DFT-PBEsol predicts that K2SbNbO6 (P4/mmm) has a lowest optical phonon at the zone centre (negative if imaginary) of -150.3 cm⁻¹.
DFT-PBEsol predicts that Fe2PtNi (R3m) (remark: doubtful) has a net moment of 1.57 μB/atom.
PET-OMat-S (machine-learned potential) gives MoRu2Al (Fm-3m) a bulk modulus of 237 GPa.
DFT (LDA) gives LaYTi2O6 (P-3m1) a volume of 12.9 Å³/atom.
As measured, NbN (phase not stated) has a formation enthalpy of -56.2 kcal/mol (298 K). SevenNet-0 (machine-learned potential) predicts that rock-salt niobium(III) nitride has an energy of formation of -0.91 eV/atom.
DFT-r2SCAN predicts that Ni4GeSi3 (P21) has a density of states within about 0.4 eV of the Fermi level of 0.280 states/eV per atom.
When CsPbCl3 (Pm-3m) is measured, the Poisson's ratio is 0.373 (cubic perovskite, 323 K, Hill average of single-crystal constants, pulse ultrasonic elastic constants), the longitudinal speed of sound is 2.594 km/s (cubic perovskite, 323 K, isotropic Hill average from single-crystal constants, pulse ultrasonic elastic constants), the transverse speed of sound is 1.166 km/s (cubic perovskite, single crystal, 323 K, isotropic Hill average from single-crystal elastic constants, ultrasonic pulse) and the Debye temperature is 119 K (cubic perovskite, single crystal, 323 K, from elastic constants, isotropic Hill average from single-crystal elastic constants, ultrasonic pulse). PBE+D3 predicts that α-caesium lead chloride has a Poisson's ratio (Hill average) of 0.303, a longitudinal speed of sound in a polycrystal of 3.258 km/s, a transverse speed of sound in a polycrystal of 1.731 km/s and an elastic Debye temperature of 173.7 K.
DFT-PBEsol predicts that In3AlP3Sb (Pmm2) has an energy of formation of -0.20 eV/atom.
DFT (LDA) predicts that SnGeSiN4 (Pm) has a calculated band gap of 1.43 eV.
HSEsol predicts that a sheet of GeSe (+2.25% biaxial strain in its plane) has an ionization energy of 5.42 eV.
DFT (LDA) predicts that Pb2TiSnO6 (Fm-3m) has a hole mass (harmonic mean over directions) of 0.509 m_e.
DFT-HSE06 predicts that ScLuO3 (P3m1) (+2.4% biaxial strain parallel to (0001), zero out-of-plane strain) has a calculated band gap of 5.28 eV.
SevenNet-l3i5 (machine-learned potential) gives PdCoNi6 (P4/mmm) a shear modulus (Hill average) of 74.32 GPa, a Young's modulus (Hill average) of 200.5 GPa, an elastic constant C11 of 281.2 GPa, an elastic constant C12 of 189.8 GPa, an elastic constant C13 of 189.3 GPa and an elastic constant C33 of 287.7 GPa.
DFT-PBEsol gives BaSrHfZrO6 (R-3m) (+1% strain applied along the [1-100] axis) (remark: doubtful) a hole mass (harmonic mean over directions) of 1.192 m_e.
DFT-PBEsol predicts that Hg6SeS2Te3 (P31m) (biaxial ε∥ = -2.25%, (10-10) plane) has an energy relative to the unstrained cell of 5.413 meV/atom and a mean in-plane stress, positive in tension of -1.198 GPa.
DFT-PBE gives GdInN2 (R-3m) (biaxial ε∥ = +1%, (0001) plane) a largest spin moment on one atom of 6.753 μB, an energy relative to the unstrained cell of 2.673 meV/atom and a mean in-plane stress, positive in tension of 3.160 GPa.